Computed values

| Formula | Symmetry | Theory | Hole eff. mass (directional harmonic avg.) [m0] |
|---|---|---|---|
| CsNaCdTe2 | I-4m2 | DFT-LDA | 0.302 |
| Ga₃VO₇ | R3m, no. 160 | PBEsol+U | 2.032 |